DFT-r2SCAN run on HfNbSi (Ima2) finished: formation energy = -0.7 eV per atom
DFT-PBEsol run on RaO₂ (C2/m) finished: formation energy = -1.9 eV per atom
optB88-vdW run on SnGe₄ (R3m) (remark: doubtful: it includes the strain energy of another functional's geometry) finished: formation energy = 0.0 eV per atom
PET-MAD-S 1.6 (machine-learned potential) run on LuZrZnCd (I4/mmm) finished: formation energy = -0.2 eV per atom
DFT-PBEsol run on Mg₂NaAlTe₄ (I-42m) finished: formation energy = -0.7 eV per atom
DFT (LDA) run on CdZn₃S₂Te₂ (R3m) finished: formation energy = -0.5 eV per atom
DFT-PBEsol run on Ba₄LiZn (P4/mmm) finished: formation energy = 0.0 eV per atom
DFT-r2SCAN run on Y₂Zn₄Al₃Ga (C222) finished: formation energy = -0.5 eV per atom